monoclinic Li2HgSiSSe3 (space group No. 8), ordered Cm structure with 50% unlike-atom pairs by r2SCAN => formation energy per atom -0.88 eV atom⁻¹
orthorhombic Gd2Ni8AlGe (space group No. 71) by PET-OMat-S (machine-learned potential) => formation energy per atom -0.48 eV atom⁻¹
triclinic C10H6Cl2AgI4N2 (space group No. 2) by r2SCAN+D3(BJ) => formation energy per atom -0.03 eV atom⁻¹
trigonal ZrSn4S4Se6 (space group No. 156) by PET-OMat-S+D3(BJ) (machine-learned potential) => formation energy per atom -0.64 eV atom⁻¹
trigonal TiW3S4Se4 (space group No. 156) by optB88-vdW (remark: doubtful: it includes the strain energy of another functional's geometry) => formation energy per atom -0.86 eV atom⁻¹
trigonal HgMg5Se4Te2 (space group No. 156) by PET-OMat-S (machine-learned potential) => formation energy per atom -0.95 eV atom⁻¹
Pb3GeSe4 (space group Pm), P1 order by N12 (remark: doubtful: it includes the strain energy of another functional's geometry) => formation energy per atom -0.24 eV atom⁻¹
tetragonal lead(II) molybdate (PbMoO4) (space group No. 141) by r2SCAN => formation energy per atom -1.98 eV atom⁻¹; vs measured: PbMoO4 (wulfenite, I41/a): formation enthalpy -1051.9 kJ/mol (298.15 K)
PtAl4Ga (space group P4/mmm) by r2SCAN => formation energy per atom -0.54 eV atom⁻¹
EuLi4P3 (space group P4/mmm) by PBEsol => formation energy per atom -0.83 eV atom⁻¹
rhombohedral Ca2TaZrO6 (space group No. 146) by r2SCAN => formation energy per atom -3.34 eV atom⁻¹
rhombohedral Ba2PtAl (space group No. 160) by r2SCAN => formation energy per atom -0.66 eV atom⁻¹
rhombohedral In4GaPSb4 (space group No. 160) by PET-OMat-S (machine-learned potential) => formation energy per atom -0.07 eV atom⁻¹
tetragonal HfTiCu (space group No. 129) by PET-OMat-S (machine-learned potential) => formation energy per atom -0.13 eV atom⁻¹
tetragonal InGaAsSb (space group No. 123) by HSE06 => formation energy per atom 0.03 eV atom⁻¹
tetragonal CrFe2Rh (space group No. 119) by MACE-MPA-0 (machine-learned potential) => formation energy per atom 0.04 eV atom⁻¹
orthorhombic Na4AuH3 (space group No. 69) by r2SCAN (remark: doubtful: it includes the strain energy of another functional's geometry) => formation energy per atom -0.18 eV atom⁻¹
hexagonal tungstic oxide (WO3) (space group No. 191) by r2SCAN => formation energy per atom -1.94 eV atom⁻¹; vs measured: WO3 (monoclinic, P21/c): formation enthalpy -842.7 kJ/mol, or -2.184 eV/atom (298 K)
rhombohedral V6C3B (space group No. 146) by WC (remark: doubtful: it includes the strain energy of another functional's geometry) => formation energy per atom -0.51 eV atom⁻¹
monoclinic Co3PtPd3Al (space group No. 15) by PET-OMat-S (machine-learned potential) => formation energy per atom -0.16 eV atom⁻¹
triclinic P4SO7 (space group No. 2) by rev-vdW-DF2 => formation energy per atom -1.69 eV atom⁻¹
monoclinic TiSeS4 (space group No. 10) by rev-vdW-DF2 => formation energy per atom -0.65 eV atom⁻¹
trigonal antimony selenobromide (SbSeBr) (space group No. 156) by vdW-DF3-opt2 => formation energy per atom -0.55 eV atom⁻¹
trigonal Pd2AsTe3 (space group No. 164) by r2SCAN => formation energy per atom -0.26 eV atom⁻¹
monoclinic MgHgS2 (space group No. 11) by HSE06 (remark: doubtful: it includes the strain energy of another functional's geometry) => formation energy per atom -0.78 eV atom⁻¹
tetragonal Mg4S2SeTe (space group No. 115) by PBEsol+D3(BJ) (remark: doubtful: it includes the strain energy of another functional's geometry) => formation energy per atom -1.20 eV atom⁻¹
tetragonal Co4AgSn5 (space group No. 123) by PBEsol => formation energy per atom 0.10 eV atom⁻¹
Nb2Ag (space group P4/nmm) by PBEsol => formation energy per atom 0.11 eV atom⁻¹
V2MoZrN4 (space group P-6m2) by r2SCAN => formation energy per atom -1.03 eV atom⁻¹
tetragonal Zr2MoSb (space group No. 123) by SOGGA => formation energy per atom -0.39 eV atom⁻¹
hexagonal HfTiAs (space group No. 189) by PBEsol => formation energy per atom -0.94 eV atom⁻¹
tetragonal ZrNiZnSi2 (space group No. 119) by SevenNet-0 (machine-learned potential) => formation energy per atom -0.53 eV atom⁻¹